Simulation summary

Task: estimate the DFT (r2SCAN) result for an O atom (bonded to 2 In and 3 Zn; 3.58 Å from the defect) at interstitial H (charge +1; as a hydroxyl; nearest metals Zn at 2.5 Å, Zn at 2.5 Å, Zn at 2.7 Å, Zn at 2.7 Å and In at 2.8 Å) in amorphous In-Zn oxide (In:Zn = 1:2) (remark: not checked against measurements; a learned potential made the glass; without the cell's charged background, about 0.2 eV higher per unit of positive charge; with the core hole its sign may differ).
Answer: initial-state O 1s core-level binding energy shift relative to the O average in the defect-free film -0.53 eV and initial-state O 1s core-level binding energy shift relative to the same atom in the defect-free structure -0.07 eV

Task: estimate the DFT (r2SCAN) result for an O atom (bonded to 2 In, 1 Ga and 1 Zn; to 2 In and 2 Ga without the defect; 3.62 Å from the defect) at an O vacancy (charge 0; the missing O was bonded to 1 In, 1 Ga and 1 Zn; nearest metals Ga at 1.7 Å, Zn at 1.7 Å, In at 2.9 Å, Ga at 3.1 Å and Ga at 3.2 Å) in amorphous indium gallium zinc oxide with an atomic ratio of In:Ga:Zn = 1:2:1 (remark: not checked against measurements; a learned potential made the glass; includes a lasting rearrangement of the glass; with the core hole its sign may differ).
Answer: initial-state O 1s core-level binding energy shift relative to the O average in the defect-free film 0.02 eV and initial-state O 1s core-level binding energy shift relative to the same atom in the defect-free structure -0.18 eV

Task: estimate the DFT (r2SCAN) result for an O atom (bonded to 2 Ga and 1 Zn; 3.64 Å from the defect) (the higher in shift of 2 such) at interstitial H (charge -1; as H on metal; nearest metals Zn at 1.6 Å, Ga at 1.9 Å, Ga at 2.9 Å, Ga at 2.9 Å and Ga at 3.0 Å) in non-crystalline Ga-Zn oxide of metal composition Ga:Zn = 2:1 (remark: not checked against measurements; a learned potential made the glass; usually not the lowest form at this charge; without the cell's charged background, about 0.2 eV higher per unit of positive charge; with the core hole its sign may differ).
Answer: initial-state O 1s core-level binding energy shift relative to the O average in the defect-free film -0.32 eV and initial-state O 1s core-level binding energy shift relative to the same atom in the defect-free structure -0.17 eV

Q: What does DFT (r2SCAN) give for an O atom (bonded to 4 Zn; 3.13 Å from the defect) at interstitial H (charge +1; as a hydroxyl; nearest metals Zn at 2.3 Å, Zn at 2.5 Å, Zn at 2.5 Å, Zn at 2.6 Å and Zn at 2.7 Å) in non-crystalline Ga-Zn oxide of metal composition Ga:Zn = 1:5 (remark: not checked against measurements; a learned potential made the glass; without the cell's charged background, about 0.2 eV higher per unit of positive charge; with the core hole its sign may differ)?
A: The initial-state O 1s core-level binding energy shift relative to the O average in the defect-free film is -0.20 eV and the initial-state O 1s core-level binding energy shift relative to the same atom in the defect-free structure is 0.10 eV.

Task: estimate the DFT (r2SCAN) result for an O atom (bonded to 2 In and 1 Ga; 2.93 Å from the defect) at interstitial H (charge -1; as H on metal; nearest metals Ga at 1.7 Å, In at 1.8 Å, Ga at 2.7 Å, In at 3.1 Å and Ga at 3.3 Å) in amorphous In-Ga oxide (In:Ga = 1:1) (remark: not checked against measurements; a learned potential made the glass; usually not the lowest form at this charge; includes a lasting rearrangement of the glass; without the cell's charged background, about 0.2 eV higher per unit of positive charge; with the core hole its sign may differ).
Answer: initial-state O 1s core-level binding energy shift relative to the O average in the defect-free film 0.21 eV and initial-state O 1s core-level binding energy shift relative to the same atom in the defect-free structure 0.26 eV

Task: estimate the DFT (r2SCAN) result for an O atom (bonded to 4 Zn; 3.01 Å from the defect) at interstitial H (charge -1; as H on metal; nearest metals Zn at 1.6 Å, Zn at 1.6 Å, Zn at 2.6 Å, Zn at 2.7 Å and Zn at 2.9 Å) in non-crystalline In-Zn oxide of metal composition In:Zn = 1:5 (remark: not checked against measurements; a learned potential made the glass; the structure isn't a minimum in HSE06; usually not the lowest form at this charge; includes a lasting rearrangement of the glass; without the cell's charged background, about 0.2 eV higher per unit of positive charge; with the core hole its sign may differ).
Answer: initial-state O 1s core-level binding energy shift relative to the O average in the defect-free film 0.05 eV and initial-state O 1s core-level binding energy shift relative to the same atom in the defect-free structure -0.17 eV

Q: What does DFT (r2SCAN) give for an O atom (bonded to 3 Ga; 3.18 Å from the defect) at an O vacancy (charge +2; the missing O was bonded to 3 Ga; nearest metals Ga at 1.6 Å, Ga at 2.4 Å, Ga at 3.1 Å, In at 3.3 Å and Ga at 3.6 Å) in non-crystalline In-Ga oxide of metal composition In:Ga = 1:5 (remark: not checked against measurements; a learned potential made the glass; includes a lasting rearrangement of the glass; without the cell's charged background, about 0.2 eV higher per unit of positive charge; with the core hole its sign may differ)?
A: The initial-state O 1s core-level binding energy shift relative to the O average in the defect-free film is 0.50 eV and the initial-state O 1s core-level binding energy shift relative to the same atom in the defect-free structure is -0.32 eV.

Q: What does DFT (r2SCAN) give for an O atom (bonded to 1 In, 2 Ga and 1 Zn; 3.74 Å from the defect) at an O vacancy (charge +2; the missing O was bonded to 3 Ga; nearest metals Ga at 1.6 Å, Ga at 2.1 Å, Ga at 2.7 Å, Ga at 2.7 Å and In at 3.2 Å) in amorphous InGaZnO4 (cooled at 3 K/ps) (remark: not checked against measurements; a learned potential made the glass; includes a lasting rearrangement of the glass; without the cell's charged background, about 0.2 eV higher per unit of positive charge; with the core hole its sign may differ)?
A: The initial-state O 1s core-level binding energy shift relative to the O average in the defect-free film is 0.22 eV and the initial-state O 1s core-level binding energy shift relative to the same atom in the defect-free structure is -0.17 eV.

Task: estimate the DFT (r2SCAN) result for an O atom (bonded to 4 In; 3.28 Å from the defect) at an O vacancy with one H 3.3 Å away (charge -1; as H on metal; the missing O was bonded to 3 In; the metals nearest to the vacant site are In at 1.4 Å, In at 1.9 Å, In at 2.3 Å, In at 3.1 Å and In at 3.8 Å) in amorphous In₂O₃ (a-In₂O₃) (remark: not checked against measurements; a learned potential made the glass; metals trap two of the electrons, and in HSE06 such forms are almost never as stable as charge +1; without the cell's charged background, about 0.2 eV higher per unit of positive charge; with the core hole its sign may differ).
Answer: initial-state O 1s core-level binding energy shift relative to the O average in the defect-free film -0.40 eV and initial-state O 1s core-level binding energy shift relative to the same atom in the defect-free structure -0.04 eV

Q: What does DFT (r2SCAN) give for an O atom (bonded to 1 In and 2 Ga; 3.89 Å from the defect) at interstitial H (charge -1; as a hydroxyl; nearest metals Ga at 2.5 Å, Ga at 2.6 Å, In at 2.8 Å, In at 3.0 Å and In at 3.1 Å) in amorphous In-Ga oxide (In:Ga = 1:2) (remark: not checked against measurements; a learned potential made the glass; metals trap two of the electrons, and in HSE06 such forms are almost never as stable as charge +1; includes a lasting rearrangement of the glass; without the cell's charged background, about 0.2 eV higher per unit of positive charge; with the core hole its sign may differ)?
A: The initial-state O 1s core-level binding energy shift relative to the O average in the defect-free film is -0.21 eV and the initial-state O 1s core-level binding energy shift relative to the same atom in the defect-free structure is 0.13 eV.

Task: estimate the DFT (r2SCAN) result for an O atom (bonded to 2 Ga and 1 Zn; 2.60 Å from the defect) at an O vacancy holding one H (charge +1; as H on metal; the missing O was bonded to 2 Ga and 1 Zn; nearest metals Ga at 1.8 Å, Ga at 1.9 Å, Zn at 2.6 Å, Zn at 2.9 Å and Ga at 3.3 Å) in non-crystalline Ga-Zn oxide of metal composition Ga:Zn = 1:1 (remark: not checked against measurements; a learned potential made the glass; without the cell's charged background, about 0.2 eV higher per unit of positive charge; with the core hole its sign may differ).
Answer: initial-state O 1s core-level binding energy shift relative to the O average in the defect-free film -0.01 eV and initial-state O 1s core-level binding energy shift relative to the same atom in the defect-free structure -0.08 eV

Q: What does DFT (r2SCAN) give for an O atom (bonded to 2 In, 1 Ga and 1 Zn; 3.57 Å from the defect) at interstitial H (charge +1; as a hydroxyl; nearest metals Ga at 2.4 Å, Zn at 2.7 Å, In at 2.7 Å, Ga at 2.8 Å and In at 3.2 Å) in amorphous In-Ga-Zn oxide (In:Ga:Zn = 3:2:1) (remark: not checked against measurements; a learned potential made the glass; without the cell's charged background, about 0.2 eV higher per unit of positive charge; with the core hole its sign may differ)?
A: The initial-state O 1s core-level binding energy shift relative to the O average in the defect-free film is -0.16 eV and the initial-state O 1s core-level binding energy shift relative to the same atom in the defect-free structure is -0.05 eV.

Q: What does DFT (r2SCAN) give for an O atom (bonded to 1 In and 3 Zn; 3.45 Å from the defect) at interstitial H (charge +1; as a hydroxyl; nearest metals Ga at 2.4 Å, In at 2.5 Å, Zn at 2.6 Å, Zn at 2.7 Å and In at 3.2 Å) in amorphous In-Ga-Zn oxide (In:Ga:Zn = 2:1:3) (remark: not checked against measurements; a learned potential made the glass; includes a lasting rearrangement of the glass; without the cell's charged background, about 0.2 eV higher per unit of positive charge; with the core hole its sign may differ)?
A: The initial-state O 1s core-level binding energy shift relative to the O average in the defect-free film is -0.35 eV and the initial-state O 1s core-level binding energy shift relative to the same atom in the defect-free structure is 0.10 eV.

Task: estimate the DFT (r2SCAN) result for an O atom (bonded to 3 In and 1 Ga; 2.77 Å from the defect) at interstitial H (charge -1; as H on metal; nearest metals Zn at 1.6 Å, In at 2.3 Å, In at 2.6 Å, Zn at 3.7 Å and Ga at 3.7 Å) in amorphous indium gallium zinc oxide with an atomic ratio of In:Ga:Zn = 3:1:1 (remark: not checked against measurements; a learned potential made the glass; usually not the lowest form at this charge; includes a lasting rearrangement of the glass; without the cell's charged background, about 0.2 eV higher per unit of positive charge; with the core hole its sign may differ).
Answer: initial-state O 1s core-level binding energy shift relative to the O average in the defect-free film 0.36 eV and initial-state O 1s core-level binding energy shift relative to the same atom in the defect-free structure 0.04 eV

Q: What does DFT (r2SCAN) give for an O atom (bonded to 2 In and 1 Zn; 2.89 Å from the defect) at an O vacancy holding one H (charge +1; as H on metal; the missing O was bonded to 2 Ga and 1 Zn; nearest metals Ga at 1.7 Å, Zn at 2.2 Å, Ga at 2.2 Å, Zn at 2.8 Å and Ga at 3.2 Å) in amorphous indium gallium zinc oxide with an atomic ratio of In:Ga:Zn = 2:3:1 (remark: not checked against measurements; a learned potential made the glass; includes a lasting rearrangement of the glass; without the cell's charged background, about 0.2 eV higher per unit of positive charge; with the core hole its sign may differ)?
A: The initial-state O 1s core-level binding energy shift relative to the O average in the defect-free film is -0.37 eV and the initial-state O 1s core-level binding energy shift relative to the same atom in the defect-free structure is 0.20 eV.

Task: estimate the DFT (r2SCAN) result for an O atom (bonded to 2 In and 1 Ga; 3.28 Å from the defect) at an O vacancy with one H 3.2 Å away (charge -1; as H on metal; the missing O was bonded to 4 In; the metals nearest to the vacant site are In at 1.8 Å, In at 1.8 Å, In at 2.4 Å, In at 3.8 Å and In at 3.8 Å) in non-crystalline In-Ga oxide of metal composition In:Ga = 3:1 (remark: not checked against measurements; a learned potential made the glass; metals trap two of the electrons, and in HSE06 such forms are almost never as stable as charge +1; without the cell's charged background, about 0.2 eV higher per unit of positive charge; with the core hole its sign may differ).
Answer: initial-state O 1s core-level binding energy shift relative to the O average in the defect-free film -0.33 eV and initial-state O 1s core-level binding energy shift relative to the same atom in the defect-free structure -0.01 eV

Q: What does DFT (r2SCAN) give for an O atom (bonded to 4 In; 2.73 Å from the defect) at an O vacancy holding one H (charge +1; as H on metal; the missing O was bonded to 3 In and 1 Zn; nearest metals In at 2.1 Å, In at 2.2 Å, In at 2.5 Å, Zn at 2.7 Å and In at 3.6 Å) in amorphous In-Zn oxide (In:Zn = 2:1) (remark: not checked against measurements; a learned potential made the glass; includes a lasting rearrangement of the glass; without the cell's charged background, about 0.2 eV higher per unit of positive charge; with the core hole its sign may differ)?
A: The initial-state O 1s core-level binding energy shift relative to the O average in the defect-free film is 0.73 eV and the initial-state O 1s core-level binding energy shift relative to the same atom in the defect-free structure is 0.08 eV.

Q: What does DFT (r2SCAN) give for an O atom (bonded to 2 In and 1 Zn; to 3 In and 1 Zn without the defect; 1.62 Å from the defect) at an O vacancy holding two H (charge +2; as one H on metal and a hydroxyl; the missing O was bonded to 2 In and 2 Zn; nearest metals Zn at 1.9 Å, In at 2.1 Å, Zn at 2.6 Å, In at 3.0 Å and In at 3.6 Å) in non-crystalline In-Zn oxide of metal composition In:Zn = 1:1 (remark: not checked against measurements; a learned potential made the glass; without the cell's charged background, about 0.2 eV higher per unit of positive charge; with the core hole its sign may differ)?
A: The initial-state O 1s core-level binding energy shift relative to the O average in the defect-free film is 0.01 eV and the initial-state O 1s core-level binding energy shift relative to the same atom in the defect-free structure is -0.14 eV.

Task: estimate the DFT (r2SCAN) result for an O atom (of a hydroxyl; neighbours Zn at 1.96 Å (which has 5 O), Ga at 2.07 Å (4 O), Zn at 2.09 Å (4 O); H at 0.995 Å; 1.0 Å from the defect) at interstitial H (charge -1; as a hydroxyl; nearest metals Zn at 2.4 Å, In at 2.6 Å, Ga at 2.6 Å, Ga at 2.6 Å and Zn at 2.7 Å) in amorphous indium gallium zinc oxide with an atomic ratio of In:Ga:Zn = 1:3:6 (remark: not checked against measurements; a learned potential made the glass; metals trap two of the electrons, and in HSE06 such forms are almost never as stable as charge +1; without the cell's charged background, about 0.2 eV higher per unit of positive charge; with the core hole its sign may differ).
Answer: initial-state O 1s core-level binding energy shift relative to the O average in the defect-free film 0.55 eV and initial-state O 1s core-level binding energy shift relative to the same atom in the defect-free structure 0.13 eV

Q: What does DFT (r2SCAN) give for an O atom (bonded to 2 In and 1 Ga; 3.17 Å from the defect) at an O vacancy with one H 2.6 Å away (charge -1; as H on metal; the missing O was bonded to 2 In and 1 Ga; the metals nearest to the vacant site are In at 1.4 Å, In at 1.9 Å, Ga at 2.2 Å, In at 3.4 Å and In at 3.4 Å) in non-crystalline In-Ga oxide of metal composition In:Ga = 2:1 (remark: not checked against measurements; a learned potential made the glass; metals trap two of the electrons, and in HSE06 such forms are almost never as stable as charge +1; without the cell's charged background, about 0.2 eV higher per unit of positive charge; with the core hole its sign may differ)?
A: The initial-state O 1s core-level binding energy shift relative to the O average in the defect-free film is -0.51 eV and the initial-state O 1s core-level binding energy shift relative to the same atom in the defect-free structure is -0.15 eV.

Q: What does DFT (r2SCAN) give for an O atom (bonded to 1 In and 3 Zn; to 1 In and 2 Zn without the defect; 3.52 Å from the defect) at interstitial H (charge -1; as a hydroxyl; nearest metals Zn at 2.2 Å, Zn at 2.4 Å, Zn at 2.5 Å, Zn at 2.5 Å and Zn at 2.6 Å) in amorphous In-Zn oxide (In:Zn = 1:3) (remark: not checked against measurements; a learned potential made the glass; it may ionize in a larger cell; metals trap two of the electrons, and in HSE06 such forms are almost never as stable as charge +1; without the cell's charged background, about 0.2 eV higher per unit of positive charge; with the core hole its sign may differ)?
A: The initial-state O 1s core-level binding energy shift relative to the O average in the defect-free film is -0.74 eV and the initial-state O 1s core-level binding energy shift relative to the same atom in the defect-free structure is -0.14 eV.

Q: What does DFT (r2SCAN) give for an O atom (bonded to 1 In, 1 Ga and 2 Zn; 3.62 Å from the defect) at an O vacancy (charge +2; the missing O was bonded to 2 In and 1 Zn; nearest metals Zn at 2.2 Å, In at 2.6 Å, In at 2.6 Å, Zn at 2.9 Å and In at 3.1 Å) in amorphous In-Ga-Zn oxide (In:Ga:Zn = 3:1:2) (remark: not checked against measurements; a learned potential made the glass; without the cell's charged background, about 0.2 eV higher per unit of positive charge; with the core hole its sign may differ)?
A: The initial-state O 1s core-level binding energy shift relative to the O average in the defect-free film is 0.50 eV and the initial-state O 1s core-level binding energy shift relative to the same atom in the defect-free structure is 0.10 eV.

Task: estimate the DFT (r2SCAN) result for an O atom (bonded to 1 In and 2 Zn; 3.01 Å from the defect) at an O vacancy holding one H (charge +1; as H on metal; the missing O was bonded to 1 In, 1 Ga and 2 Zn; nearest metals Ga at 1.8 Å, Zn at 2.0 Å, In at 2.5 Å, Zn at 2.6 Å and Ga at 3.2 Å) in amorphous In-Ga-Zn oxide (In:Ga:Zn = 1:1:4) (remark: not checked against measurements; a learned potential made the glass; without the cell's charged background, about 0.2 eV higher per unit of positive charge; with the core hole its sign may differ).
Answer: initial-state O 1s core-level binding energy shift relative to the O average in the defect-free film 0.03 eV and initial-state O 1s core-level binding energy shift relative to the same atom in the defect-free structure 0.16 eV

Q: What does DFT (r2SCAN) give for an O atom (bonded to 3 In; 3.39 Å from the defect) at an O vacancy holding one H (charge -1; as H on metal; the missing O was bonded to 1 In, 1 Ga and 1 Zn; nearest metals Ga at 1.5 Å, In at 1.8 Å, Zn at 2.1 Å, In at 3.6 Å and In at 3.6 Å) in amorphous indium gallium zinc oxide with an atomic ratio of In:Ga:Zn = 2:1:1 (remark: not checked against measurements; a learned potential made the glass; it may ionize in a larger cell; metals trap two of the electrons, and in HSE06 such forms are almost never as stable as charge +1; without the cell's charged background, about 0.2 eV higher per unit of positive charge; with the core hole its sign may differ)?
A: The initial-state O 1s core-level binding energy shift relative to the O average in the defect-free film is -0.19 eV and the initial-state O 1s core-level binding energy shift relative to the same atom in the defect-free structure is -0.02 eV.

Task: estimate the DFT (r2SCAN) result for an O atom (bonded to 2 In and 2 Zn; 1.91 Å from the defect) at interstitial H (charge -1; as a hydroxyl; nearest metals Zn at 2.4 Å, In at 2.4 Å, Zn at 2.4 Å, In at 2.5 Å and Zn at 2.9 Å) in amorphous indium gallium zinc oxide with an atomic ratio of In:Ga:Zn = 5:1:6 (remark: not checked against measurements; a learned potential made the glass; the structure isn't a minimum in HSE06; it may ionize in a larger cell; metals trap two of the electrons, and in HSE06 such forms are almost never as stable as charge +1; without the cell's charged background, about 0.2 eV higher per unit of positive charge; with the core hole its sign may differ).
Answer: initial-state O 1s core-level binding energy shift relative to the O average in the defect-free film 0.07 eV and initial-state O 1s core-level binding energy shift relative to the same atom in the defect-free structure -0.01 eV

Q: What does DFT (r2SCAN) give for an O atom (bonded to 3 Ga; 2.99 Å from the defect) (the lower in shift of 2 such) at interstitial H (charge -1; as H on metal; nearest metals Ga at 1.6 Å, Zn at 1.9 Å, Ga at 3.0 Å, Ga at 3.2 Å and Ga at 3.2 Å) in non-crystalline Ga-Zn oxide of metal composition Ga:Zn = 5:1 (remark: not checked against measurements; a learned potential made the glass; usually not the lowest form at this charge; without the cell's charged background, about 0.2 eV higher per unit of positive charge; with the core hole its sign may differ)?
A: The initial-state O 1s core-level binding energy shift relative to the O average in the defect-free film is -0.38 eV and the initial-state O 1s core-level binding energy shift relative to the same atom in the defect-free structure is -0.06 eV.

Task: estimate the DFT (r2SCAN) result for an O atom (bonded to 4 In; 3.70 Å from the defect) at an O vacancy (charge +2; the missing O was bonded to 3 In; nearest metals In at 2.2 Å, In at 2.4 Å, In at 2.7 Å, Zn at 2.9 Å and In at 3.4 Å) in non-crystalline In-Zn oxide of metal composition In:Zn = 5:1 (remark: not checked against measurements; a learned potential made the glass; without the cell's charged background, about 0.2 eV higher per unit of positive charge; with the core hole its sign may differ).
Answer: initial-state O 1s core-level binding energy shift relative to the O average in the defect-free film 0.23 eV and initial-state O 1s core-level binding energy shift relative to the same atom in the defect-free structure 0.09 eV

Task: estimate the DFT (r2SCAN) result for an O atom (bonded to 1 In, 1 Ga and 1 Zn; 3.60 Å from the defect) at an O vacancy with one H 3.5 Å away (charge -1; as H on metal; the missing O was bonded to 2 In and 1 Zn; the metals nearest to the vacant site are In at 1.6 Å, Zn at 1.7 Å, Zn at 1.8 Å, In at 3.6 Å and Zn at 4.0 Å) in amorphous In-Ga-Zn oxide (In:Ga:Zn = 2:1:2) (remark: not checked against measurements; a learned potential made the glass; metals trap two of the electrons, and in HSE06 such forms are almost never as stable as charge +1; without the cell's charged background, about 0.2 eV higher per unit of positive charge; with the core hole its sign may differ).
Answer: initial-state O 1s core-level binding energy shift relative to the O average in the defect-free film -0.11 eV and initial-state O 1s core-level binding energy shift relative to the same atom in the defect-free structure -0.04 eV

Q: What does DFT (r2SCAN) give for an O atom (bonded to 3 In and 1 Ga; 3.95 Å from the defect) at interstitial H (charge -1; as a hydroxyl; nearest metals In at 2.6 Å, In at 2.6 Å, In at 2.7 Å, Ga at 3.1 Å and In at 3.1 Å) in amorphous indium gallium zinc oxide with an atomic ratio of In:Ga:Zn = 4:1:1 (remark: not checked against measurements; a learned potential made the glass; metals trap two of the electrons, and in HSE06 such forms are almost never as stable as charge +1; includes a lasting rearrangement of the glass; without the cell's charged background, about 0.2 eV higher per unit of positive charge; with the core hole its sign may differ)?
A: The initial-state O 1s core-level binding energy shift relative to the O average in the defect-free film is 0.25 eV and the initial-state O 1s core-level binding energy shift relative to the same atom in the defect-free structure is 0.00 eV.

Q: What does DFT (r2SCAN) give for an O atom (neighbours Ga at 1.91 Å (which has 5 O), Ga at 1.97 Å (6 O), Ga at 2.02 Å (5 O), Zn at 2.17 Å (5 O)) in amorphous In-Ga-Zn oxide (In:Ga:Zn = 1:4:1) (defect-free, quenched sample 7) (remark: not checked against measurements; a learned potential made the glass)?
A: The initial-state O 1s core-level binding energy shift relative to the O average in the defect-free film is -0.63 eV.

Q: What does DFT (r2SCAN) give for an O atom (bonded to 1 Ga and 4 Zn; to 4 Zn without the defect; 3.32 Å from the defect) at an O vacancy (charge 0; the missing O was bonded to 4 Zn; nearest metals Zn at 1.5 Å, Zn at 1.6 Å, Zn at 1.9 Å, Zn at 2.2 Å and Zn at 3.1 Å) in non-crystalline Ga-Zn oxide of metal composition Ga:Zn = 1:2 (remark: not checked against measurements; a learned potential made the glass; with the core hole its sign may differ)?
A: The initial-state O 1s core-level binding energy shift relative to the O average in the defect-free film is 0.14 eV and the initial-state O 1s core-level binding energy shift relative to the same atom in the defect-free structure is 0.04 eV.

Q: What does DFT (r2SCAN) give for an O atom (bonded to 3 Ga; 2.58 Å from the defect) at an O vacancy (charge +2; the missing O was bonded to 3 Ga; nearest metals Ga at 2.2 Å, Ga at 2.5 Å, Ga at 2.5 Å, Ga at 3.0 Å and Ga at 3.6 Å) in amorphous Ga₂O₃ (a-Ga₂O₃) (remark: not checked against measurements; a learned potential made the glass; without the cell's charged background, about 0.2 eV higher per unit of positive charge; with the core hole its sign may differ)?
A: The initial-state O 1s core-level binding energy shift relative to the O average in the defect-free film is 0.57 eV and the initial-state O 1s core-level binding energy shift relative to the same atom in the defect-free structure is 0.30 eV.